DFT results

compound, case, theory, remark, result
AlH(CH3) adsorbed on Al-terminated Al3Ta(110) precovered with 17.9 Ta per nm², 1.4 nm² cell, RPBE//rev-vdW-DF2, the same calculation in rev-vdW-DF2 missed its lab check on clean surfaces; an adsorbed state may be short-lived, formation energy (against Al(s) and CH4(g)) -1.18 eV; change in adsorption energy from the clean surface (positive if weaker) -1.56 eV
amorphous InGaZnO₄ quenched at 3 K/ps, "O atom (bonded to 1 In, 1 Ga and 2 Zn; 2.91 Å from the defect) at an O vacancy (charge +2; the missing O was bonded to 2 In and 1 Ga; nearest metals Ga at 2.3 Å, In at 2.5 Å, Zn at 2.6 Å, In at 2.9 Å and Zn at 3.2 Å)", DFT (r2SCAN), "not checked against measurements; a learned potential made the glass; includes a lasting rearrangement of the glass; without the cell's charged background, about 0.2 eV higher per unit of positive charge; with the core hole its sign may differ", initial-state O 1s binding-energy shift (relative to its element's mean in the defect-free film) 0.17 eV; initial-state O 1s binding-energy shift (relative to the same atom without the defect) 0.28 eV